crystal, space group, case, theory, remark, formation energy [eV]
Zr4InC2S, P-6m2, "neutral missing S atom, 32-atom cell, from the pure elements", r²SCAN+SOC, doubtful: it includes the strain energy of another functional's geometry, 4.55